We ran HSE06 on r2SCAN geometries on an O atom (bonded to 3 Ga; 2.88 Å from the defect) at interstitial H (charge +1; as a hydroxyl; nearest metals Ga at 2.3 Å, Ga at 2.5 Å, In at 2.5 Å, Ga at 2.6 Å and Ga at 3.0 Å) in a-InGaO (In:Ga = 1:5) (remark: such values missed their lab check; a learned potential made the glass) and found that its quadrupole coupling C_Q of ¹⁷O is 5.75 MHz. We ran r²SCAN on an O atom (bonded to 2 In and 1 Zn at 1.82 to 2.10 Å) in amorphous mixed oxide of indium, gallium and zinc in the atomic proportions 5:1:6 (pristine, quenched model 5) (remark: such values missed their lab check; a learned potential made the glass) and found that its quadrupole coupling C_Q of ¹⁷O is 4.00 MHz and its field-gradient asymmetry η is 0.79. When an O atom (bonded to 3 Ga; 2.88 Å from the defect) at an O vacancy holding one H (charge -1; as H on metal; the missing O was bonded to 3 Ga; nearest metals Ga at 1.9 Å, Ga at 2.0 Å, Ga at 2.2 Å, Ga at 3.0 Å and Ga at 3.2 Å) in amorphous Ga2O3 is calculated with r²SCAN (remark: such values missed their lab check; a learned potential made the glass; metals trap two of the electrons), the quadrupole coupling C_Q of ¹⁷O is 5.33 MHz and the field-gradient asymmetry η is 0.40. When an O atom (bonded to 1 In, 2 Ga and 1 Zn at 1.88 to 2.35 Å) in amorphous mixed oxide of indium, gallium and zinc in the atomic proportions 1:4:1 (pristine, quenched model 6) is calculated with r²SCAN (remark: such values missed their lab check; a learned potential made the glass), the quadrupole coupling C_Q of ¹⁷O is 2.19 MHz and the field-gradient asymmetry η is 0.78. We ran HSE06 on r2SCAN geometries on an O atom (bonded to 2 In and 1 Ga; 2.94 Å from the defect) at an O vacancy holding one H (charge +1; as H on metal; the missing O was bonded to 4 In; nearest metals In at 2.1 Å, In at 2.1 Å, In at 2.4 Å, In at 2.5 Å and Ga at 3.4 Å) in a-InGaO (In:Ga = 2:1) (remark: such values missed their lab check; a learned potential made the glass) and found that its quadrupole coupling C_Q of ¹⁷O is 4.35 MHz. When an O atom (neighbours Ga at 1.86 Å (which has 4 O), Zn at 1.96 Å (4 O), Ga at 2.02 Å (5 O), In at 2.46 Å (5 O); 2.75 Å from the defect) at an O vacancy holding one H (charge -1; as H on metal; the missing O was bonded to 1 In and 2 Ga; nearest metals Ga at 1.9 Å, In at 2.0 Å, Ga at 2.5 Å, Zn at 2.7 Å and In at 3.1 Å) in amorphous mixed oxide of indium, gallium and zinc in the atomic proportions 1:2:1 is calculated with r²SCAN (remark: such values missed their lab check; a learned potential made the glass; metals trap two of the electrons, and in HSE06 such forms are almost never as stable as charge +1; includes a lasting rearrangement of the glass), the quadrupole coupling C_Q of ¹⁷O is 2.51 MHz and the field-gradient asymmetry η is 0.64. We ran LAK on r2SCAN geometries on an O atom (bonded to 2 In and 1 Zn; 3.31 Å from the defect) at an O vacancy with one H 4.2 Å away (charge -1; as H on metal; the missing O was bonded to 2 In and 2 Zn; the metals nearest to the vacant site are In at 1.6 Å, Zn at 2.0 Å, Zn at 2.5 Å, In at 3.1 Å and Zn at 3.3 Å) in amorphous In-Zn oxide (In:Zn = 1:2) (remark: such values missed their lab check; a learned potential made the glass; it may ionize in a larger cell; metals trap two of the electrons, and in HSE06 such forms are almost never as stable as charge +1) and found that its quadrupole coupling C_Q of ¹⁷O is -3.84 MHz. We ran r²SCAN on an O atom (bonded to 1 In and 2 Ga; 3.92 Å from the defect) at an O vacancy (charge +2; the missing O was bonded to 3 Ga; nearest metals Ga at 1.9 Å, Ga at 2.1 Å, Ga at 2.4 Å, Ga at 3.1 Å and In at 3.3 Å) in amorphous In-Ga oxide (In:Ga = 1:2) (remark: such values missed their lab check; a learned potential made the glass) and found that its quadrupole coupling C_Q of ¹⁷O is 5.99 MHz and its field-gradient asymmetry η is 0.20. We ran LAK on r2SCAN geometries on an O atom (bonded to 1 In and 2 Ga; 3.41 Å from the defect) at interstitial H (charge -1; as a hydroxyl; nearest metals In at 2.4 Å, Ga at 2.5 Å, In at 2.8 Å, In at 2.8 Å and In at 3.2 Å) in amorphous mixed oxide of indium, gallium and zinc in the atomic proportions 2:1:1 (remark: such values missed their lab check; a learned potential made the glass; it may ionize in a larger cell; metals trap two of the electrons, and in HSE06 such forms are almost never as stable as charge +1; includes a lasting rearrangement of the glass; the sign means little, as η is near 1) and found that its quadrupole coupling C_Q of ¹⁷O is 4.61 MHz. We ran LAK on r2SCAN geometries on an O atom (bonded to 2 Ga and 1 Zn; 2.47 Å from the defect) at an O vacancy holding one H (charge -1; as H on metal; the missing O was bonded to 2 Ga and 1 Zn; nearest metals Ga at 1.6 Å, Ga at 1.6 Å, Zn at 2.3 Å, Ga at 2.9 Å and Ga at 3.1 Å) in amorphous Ga-Zn oxide (Ga:Zn = 5:1) (remark: such values missed their lab check; a learned potential made the glass; metals trap two of the electrons) and found that its quadrupole coupling C_Q of ¹⁷O is 5.35 MHz. When an O atom (bonded to 2 Ga and 1 Zn; 3.00 Å from the defect) at an O vacancy (charge 0; the missing O was bonded to 3 Ga; nearest metals Ga at 1.4 Å, Ga at 2.2 Å, Ga at 2.8 Å, Zn at 3.3 Å and Ga at 3.3 Å) in amorphous Ga-Zn oxide (Ga:Zn = 2:1) is calculated with HSE06 on r2SCAN geometries (remark: such values missed their lab check; a learned potential made the glass), the quadrupole coupling C_Q of ¹⁷O is 3.86 MHz. When an O atom (bonded to 1 Ga and 2 Zn at 1.85 to 1.96 Å) in amorphous mixed oxide of indium, gallium and zinc in the atomic proportions 1:3:6 (pristine, quenched model 5) is calculated with r²SCAN (remark: such values missed their lab check; a learned potential made the glass), the quadrupole coupling C_Q of ¹⁷O is 4.78 MHz and the field-gradient asymmetry η is 0.68. When an O atom (bonded to 1 Ga and 3 Zn; 3.14 Å from the defect) at interstitial H (charge -1; as a hydroxyl; nearest metals Ga at 2.4 Å, Zn at 2.5 Å, Zn at 2.5 Å, Ga at 2.8 Å and Ga at 3.0 Å) in a-GaZnO (Ga:Zn = 1:1) is calculated with LAK on r2SCAN geometries (remark: such values missed their lab check; a learned potential made the glass; metals trap two of the electrons), the quadrupole coupling C_Q of ¹⁷O is 3.80 MHz. We ran HSE06 on r2SCAN geometries on an O atom (bonded to 3 In and 1 Ga; 3.08 Å from the defect) at an O vacancy with one H 2.5 Å away (charge -1; as H on metal; the missing O was bonded to 2 In and 1 Ga; the metals nearest to the vacant site are In at 1.4 Å, Ga at 1.6 Å, In at 2.2 Å, In at 3.2 Å and In at 3.5 Å) in amorphous mixed oxide of indium, gallium and zinc in the atomic proportions 10:1:1 (remark: such values missed their lab check; a learned potential made the glass; metals trap two of the electrons, and in HSE06 such forms are almost never as stable as charge +1) and found that its quadrupole coupling C_Q of ¹⁷O is -3.83 MHz. We ran LAK on r2SCAN geometries on an O atom (bonded to 1 In and 2 Ga; 2.88 Å from the defect) at an O vacancy holding one H (charge -1; as H on metal; the missing O was bonded to 1 In, 1 Ga and 1 Zn; nearest metals In at 1.8 Å, Zn at 2.1 Å, Ga at 2.3 Å, In at 3.2 Å and In at 3.3 Å) in amorphous In-Ga-Zn oxide (In:Ga:Zn = 2:3:1) (remark: such values missed their lab check; a learned potential made the glass; it may ionize in a larger cell; metals trap two of the electrons, and in HSE06 such forms are almost never as stable as charge +1; includes a lasting rearrangement of the glass) and found that its quadrupole coupling C_Q of ¹⁷O is 3.41 MHz. We ran HSE06 on r2SCAN geometries on an O atom (bonded to 1 Ga and 2 Zn; 3.13 Å from the defect) at an O vacancy holding two H (charge 0; as two H on metals; the missing O was bonded to 1 Ga and 3 Zn; nearest metals Ga at 1.7 Å, Zn at 2.2 Å, Zn at 2.4 Å, Zn at 2.5 Å and Zn at 3.3 Å) in a-GaZnO (Ga:Zn = 1:2) (remark: such values missed their lab check; a learned potential made the glass; includes a lasting rearrangement of the glass) and found that its quadrupole coupling C_Q of ¹⁷O is 4.98 MHz. When an O atom (bonded to 4 In at 2.13 to 2.32 Å) in a-InZnO (In:Zn = 1:1) (pristine, quenched model 7) is calculated with r²SCAN (remark: such values missed their lab check; a learned potential made the glass), the quadrupole coupling C_Q of ¹⁷O is -3.13 MHz and the field-gradient asymmetry η is 0.80. When an O atom (bonded to 3 In and 1 Zn at 2.07 to 2.18 Å) in a-InZnO (In:Zn = 2:1) (pristine, quenched model 3) is calculated with HSE06 on r2SCAN geometries (remark: such values missed their lab check; a learned potential made the glass), the quadrupole coupling C_Q of ¹⁷O is 3.01 MHz. When an O atom (bonded to 4 In at 2.08 to 2.40 Å) in a-InGaO (In:Ga = 3:1) (pristine, quenched model 7) is calculated with HSE06 on r2SCAN geometries (remark: such values missed their lab check; a learned potential made the glass), the quadrupole coupling C_Q of ¹⁷O is 2.61 MHz. We ran r²SCAN on an O atom (bonded to 3 In and 1 Ga; 3.37 Å from the defect) at an O vacancy with one H 3.0 Å away (charge -1; as H on metal; the missing O was bonded to 2 In and 1 Zn; the metals nearest to the vacant site are In at 1.4 Å, In at 2.4 Å, Zn at 2.6 Å, Ga at 3.1 Å and In at 3.7 Å) in InGaZnO4 in a low-density amorphous state at 4.75 g/cm³ (remark: such values missed their lab check; a learned potential made the glass; metals trap two of the electrons, and in HSE06 such forms are almost never as stable as charge +1) and found that its quadrupole coupling C_Q of ¹⁷O is 2.49 MHz and its field-gradient asymmetry η is 0.43. We ran LAK on r2SCAN geometries on an O atom (bonded to 2 In and 1 Ga; 2.74 Å from the defect) at interstitial H (charge -1; as H on metal; nearest metals Ga at 1.7 Å, In at 1.8 Å, Ga at 2.7 Å, In at 3.1 Å and Ga at 3.3 Å) in a-InGaO (In:Ga = 1:1) (remark: such values missed their lab check; a learned potential made the glass; usually not the lowest form at this charge; includes a lasting rearrangement of the glass) and found that its quadrupole coupling C_Q of ¹⁷O is 4.93 MHz. When an O atom (of a hydroxyl; neighbours Ga at 1.91 Å (which has 5 O), Zn at 2.07 Å (5 O); H at 0.971 Å; 0.97 Å from the defect) at interstitial H (charge +1; as a hydroxyl; nearest metals Ga at 2.3 Å, Ga at 2.4 Å, Zn at 2.5 Å, Zn at 2.9 Å and Ga at 3.1 Å) in amorphous In-Ga-Zn oxide (In:Ga:Zn = 1:3:2) is calculated with HSE06 on r2SCAN geometries (remark: such values missed their lab check; a learned potential made the glass; includes a lasting rearrangement of the glass), the quadrupole coupling C_Q of ¹⁷O is -6.48 MHz and the field-gradient asymmetry η is 0.78. We ran r²SCAN on an O atom (bonded to 1 In and 3 Zn; 3.92 Å from the defect) at interstitial H (charge +1; as a hydroxyl; nearest metals In at 2.7 Å, Zn at 2.7 Å, Zn at 2.8 Å, In at 2.8 Å and In at 2.9 Å) in amorphous mixed oxide of indium, gallium and zinc in the atomic proportions 4:1:1 (remark: such values missed their lab check; a learned potential made the glass) and found that its quadrupole coupling C_Q of ¹⁷O is 3.52 MHz and its field-gradient asymmetry η is 0.72. We ran r²SCAN on an O atom (bonded to 1 Ga and 2 Zn; 2.98 Å from the defect) at an O vacancy (charge 0; the missing O was bonded to 1 In and 2 Zn; nearest metals Zn at 1.6 Å, Zn at 1.7 Å, In at 1.8 Å, Zn at 2.8 Å and In at 3.0 Å) in amorphous In-Ga-Zn oxide (In:Ga:Zn = 1:1:4) (remark: such values missed their lab check; a learned potential made the glass) and found that its quadrupole coupling C_Q of ¹⁷O is 4.38 MHz and its field-gradient asymmetry η is 0.54.